## α-CaF$_{2}$, diffusion of interstitial tin, path: the lowest for long-range travel, charge 0
DD-r2SCAN results
remark: depends on the cell's size; a rival form or path lies close; not checked against measurements
activation volume for migration (positive when the barrier increases with pressure): 6.9 Å^3
strain derivative of the migration barrier for biaxial strain in the (001) plane (tensile positive), minimum over orientations: -129 meV/%
strain derivative of the migration barrier for biaxial strain in the (001) plane (tensile positive), maximum over orientations: 14 meV/%
min. dE_m/dε over orientations (uniaxial stress ∥ [110], tensile ε > 0): -165 meV/%
maximum strain derivative of the migration barrier over orientations, uniaxial stress along [110] (tensile strain positive): 93 meV/%

## alpha-quartz GeO2 (P3121), As migration by the interstitial mechanism, path: the lowest for long-range travel, charge -1
r²SCAN results
remark: a rival form or path lies close; not checked against measurements
activation volume for migration (positive when the barrier increases with pressure): 8.9 Å^3
biaxial strain sensitivity of the activation energy for migration, (001) plane, tension positive: -51 meV/%
min. dE_m/dε over orientations (uniaxial stress ∥ [100], tensile ε > 0): -74 meV/%
maximum strain derivative of the migration barrier over orientations, uniaxial stress along [100] (tensile strain positive): 20 meV/%

## Si2N2O (Cmc21), Co migration by the interstitial mechanism, path: the lowest for long-range travel along one line, charge 0
r²SCAN results
remark: a rival form or path lies close; not checked against measurements
activation volume for migration (positive when the barrier increases with pressure): 0.2 Å^3

## 3C-GaP, vacancy-assisted diffusion of substitutional tin on gallium sites, path: the lowest for long-range travel, charge -2
GGA-PBEsol results
remark: a rival form or path lies close; not checked against measurements
activation volume for migration (positive when the barrier increases with pressure): 1.1 Å^3
strain derivative of the migration barrier for biaxial strain in the (001) plane (tensile positive), minimum over orientations: -68 meV/%
strain derivative of the migration barrier for biaxial strain in the (001) plane (tensile positive), maximum over orientations: 77 meV/%
min. dE_m/dε over orientations (uniaxial stress ∥ [110], tensile ε > 0): -35 meV/%
maximum strain derivative of the migration barrier over orientations, uniaxial stress along [110] (tensile strain positive): 54 meV/%